DFT results

Task: estimate the DFT (PBEsol) result for GaAl3P4 (Pmm2) (+1.5% biaxial strain in the (100) plane, other dimensions held) (remark: without LO-TO splitting).
Answer: highest Γ-point phonon frequency 424 cm-1

Task: estimate the SevenNet-l3i5 (machine-learned potential) result for RuNiAg₅Al (Pmm2, orthorhombic) (remark: without LO-TO splitting).
Answer: highest Γ-point phonon frequency 258 cm-1

Q: What does DFT (PBEsol) give for CoPtRh₃Al₃ (P4mm, tetragonal) (remark: without LO-TO splitting)?
A: The highest Γ-point phonon frequency is 405 cm-1.

Q: What does PET-OMat-S (machine-learned potential) give for LuAu₂ (P6/mmm, hexagonal) (+2.4% [0001] uniaxial strain) (remark: without LO-TO splitting)?
A: The highest Γ-point phonon frequency is 153 cm-1.

Task: estimate the r2SCAN meta-GGA result for RhNi₄ (I4/mmm, tetragonal) (remark: without LO-TO splitting).
Answer: highest Γ-point phonon frequency 284 cm-1

Task: estimate the optB88-vdW result for Ba₂ZnAl (Imm2, orthorhombic) (remark: without LO-TO splitting).
Answer: highest Γ-point phonon frequency 202 cm-1

Q: What does PET-OMat-S (machine-learned potential) give for LaPbBi2 (P4/mmm) (remark: without LO-TO splitting)?
A: The highest Γ-point phonon frequency is 100 cm-1.

Q: What does DFT (PBEsol) give for LuLi₆Se₈ (Fm3̄m, cubic) (remark: without LO-TO splitting)?
A: The highest Γ-point phonon frequency is 421 cm-1.

Q: What does SevenNet-0 (machine-learned potential) give for BaCdMnZn₂As₂O₂ (I4mm, tetragonal) (remark: without LO-TO splitting)?
A: The highest Γ-point phonon frequency is 417 cm-1.

Q: What does DFT (PBEsol) give for PbB₂S₄ (I422, tetragonal) (remark: without LO-TO splitting)?
A: The highest Γ-point phonon frequency is 779 cm-1.

Q: What does PET-OMat-S (machine-learned potential) give for Ni₂AgCuIn₂ (P6̄m2, hexagonal) (remark: without LO-TO splitting)?
A: The highest Γ-point phonon frequency is 221 cm-1.

Q: What does MACE-MPA-0 (machine-learned potential) give for PdAu₃Sb₆ (P3m1, trigonal) (remark: without LO-TO splitting)?
A: The highest Γ-point phonon frequency is 128 cm-1.